{"formula": "methylated amorphous SiO₂ with 2.8 × 10¹⁴ Si-CH₃/cm² and 1.4 × 10¹⁴ OH/cm² (SiOCH model)", "case": "inhibitor layer of hexafluoroacetylacetone (enol) (bound by Hhfac + OH* → C5HO2F6* + H2O), lateral cell area: 1.45 nm²", "xc": "optB88-vdW//r2SCAN+rVV10", "remark": "r2SCAN+rVV10 missed its lab check on layers' densities and losses; another form might fill its gaps; one patch of a glass that a learned potential made; the slab may have a lower form; this layer may not form", "ΔE_rxn per added molecule, 0 → 0.7 nm⁻² [eV]": -0.06, "ΔE_rxn per added molecule, 0.7 → 1.4 nm⁻² [eV]": 0.80}
{"formula": "fluorinated monoclinic ZrO2(-111), with 18.0 F per nm²", "case": "band of the Zr-F stretch of F bonded to Zr (6 modes per cell), lateral cell size 1.3 nm²", "xc": "rev-vdW-DF2", "remark": "such values missed their lab check in r2SCAN+rVV10", "harmonic vibrational frequency (intensity-weighted average) [cm-1]": 638}
{"formula": "Y_Mo in free-standing monolayer 2H-MoS₂", "xc": "dielectric-dependent range-separated hybrid r2SCAN", "remark": "a further charge may be stable", "maximum stable defect charge q_max [e]": 1, "lowest stable charge state [e]": -2}
{"formula": "bare RuAl(110)", "case": "C atom (in C12H13Ru; bonded to H, 2 C and Ru, and to Ru of the surface) of reacted (benzene)(1,3-cyclohexadiene)ruthenium (split into C12H13Ru (on Al and Ru) and H (on Ru)), coverage 1.00 per nm²", "xc": "r2SCAN ΔSCF on r2SCAN+rVV10 geometries", "remark": "its lab check passed, but had no case like this; other products may be lower", "C 1s core-level binding energy relative to E_F (calibrated against one experimental peak) [eV]": 284.66}
{"formula": "O vacancy decorated with 2 H atoms near the amorphous Al₂O₃/amorphous InGaZnO₄ interface", "case": "1.5 Å from interface 1 on the amorphous InGaZnO₄ side", "xc": "HISS", "remark": "one site in one model; a nearby site is lower; a lower state of another sort isn't counted; a lower structure may be missing; the passivant doesn't stay bonded at the defect; includes a wider rearrangement of the stack; not checked against measurements", "energy released on binding 2 free H atoms, for E_F = E_VBM of amorphous InGaZnO₄ [eV]": 12.13, "E_bind(2 H) referenced to free atoms, positive for binding, at E_F = midgap of a-InGaZnO₄ [eV]": 8.57}
{"formula": "surface reaction Al(Me-amd)Cl(ads) → AlCl(ads) + Me-amd(ads) on RhAl(110) with mixed Al/Rh termination", "case": "Me-amd: N,N'-dimethylacetamidinate", "xc": "harmonic transition-state theory on r2SCAN+rVV10//rev-vdW-DF2", "remark": "the same calculation in rev-vdW-DF2 missed its lab check on barriers", "log₁₀ of the forward rate constant k_f (s⁻¹) at 200 °C": 8.5, "log₁₀ of the forward rate constant k_f (s⁻¹) at 300 °C": 9.0, "log₁₀ of the forward rate constant k_f (s⁻¹) at 400 °C": 9.4, "300 °C reverse rate constant per site at unit coverages, log10(k/s⁻¹)": 10.9}
{"formula": "polar orthorhombic (Pca2_1) Hf₀.₅Zr₀.₅O₂, Al on 6.25% of cation sites, Ce on 3.12% of cation sites, compensating O vacancies on 1.56% of O sites", "case": "no applied stress, one quasirandom Zr₁₅Hf₁₄Al₂CeO₆₃ supercell, single-domain homogeneous reversal, Pbcm-mediated, O crossing from one side of the cation planes to the other", "xc": "PBEsol", "remark": "not checked against measurements", "polarisation switching barrier [meV per formula unit]": 145.8, "ΔE(reversed − initial), same dopant site occupancy [meV per formula unit]": 22.1, "half the switched polarization along c [μC/cm²]": 74.4}
{"formula": "wurtzite AlN", "sg": "P63mc", "case": "Y on Al's site next to a vacancy of Al, net spin 2 μB at charge -1 and 1 μB at charge -2, in a metastable form at charge -2", "xc": "HISS", "remark": "from an extrapolated curve; such barriers missed their lab check, and real ones can be far lower", "E_b,n (classical, CC diagram, q = -1 before capture) [eV]": 2.28, "classical barrier for hole capture at charge state -2 (configuration-coordinate diagram) [eV]": 1.28}